First-principles data

Task: estimate the HSE06 ΔSCF on r2SCAN geometries result for a Zn atom (with a share of the trapped electrons; neighbours O at 1.89 and 1.94 Å; nearest metal Ga at 2.54 Å; 1.62 Å from the defect) at an O vacancy (charge 0; the missing O was bonded to 2 Ga and 1 Zn; nearest metals Zn at 1.6 Å, Ga at 1.8 Å, Ga at 1.8 Å, Zn at 3.2 Å and In at 3.4 Å) in amorphous InGaZnO4 generated with a cooling rate of 270 K/ps (remark: not checked against measurements; a learned potential made the glass).
Answer: ΔEB(Zn 2p) with respect to the pristine-film Zn average 0.94 eV